{"compound": "silicon", "system": "substitutional Mn dopant (Mn(Si)), charge 0, spin 3/2, about C3v symmetry, nucleus: Si with 4 Si at 2.33 to 2.36 Å, 3.85 Å from the atom with the most spin, mean of 3 alike", "method": "DD-PBE0 on HSE06 geometries", "remark": "may be spin-contaminated", "net spin on the atom (in its Voronoi cell) [electrons]": 0.004}
{"compound": "4H-silicon carbide", "system": "Fe substitutional on Si (Fe(Si)), 4H polytype, charge -1, spin 5/2, on the hexagonal site of Si, about C3v symmetry, nucleus: Si with 4 C at 1.84 to 1.90 Å, 3.08 Å from the atom with the most spin, mean of 6 alike", "method": "r2SCAN on HSE06 geometries", "net spin on the atom (in its Voronoi cell) [electrons]": 0.023}
{"compound": "monoclinic hafnia", "space_group": "P2_1/c, monoclinic", "system": "interstitial H atom complexed with an interstitial H atom (H(i)–H(i)), charge -1, spin 1/2, about Ci symmetry, nucleus: Hf with 7 O at 2.04 to 2.25 Å, 4.39 Å from the atom with the most spin, mean of 2 alike", "method": "DD-PBE0 on HSE06 geometries", "remark": "this charge is never the stable one", "net spin on the atom (in its Voronoi cell) [electrons]": 0.008}
{"compound": "alpha-quartz SiO2", "space_group": "P3221", "system": "F on O's site next to Mg on Si's site, charge 0, spin 1/2, about C1 symmetry, nucleus: Si with 4 O at 1.59 to 1.67 Å, 1.67 Å from the atom with the most spin", "method": "r2SCAN on HSE06 geometries", "remark": "HSE06, which gave the structure, may spread the hole too far", "net spin on the atom (in its Voronoi cell) [electrons]": -0.011}
{"compound": "beta-Si3N4", "space_group": "P63/m", "system": "Ti on Si's site next to a vacancy of N, charge -2, spin 1/2, on the N site with 3 Si at a mean 1.74 Å, about Cs symmetry, nucleus: Ti with 3 N at 2.00 to 2.02 Å, part of the defect and with the most spin", "method": "PBEsol on HSE06 geometries", "net spin on the atom (in its Voronoi cell) [electrons]": 0.724}